- Mo4Cr7NbV2Ta2 (I-42m, #121): SevenNet-l3i5 (machine-learned potential) volume 14.3 A^3/atom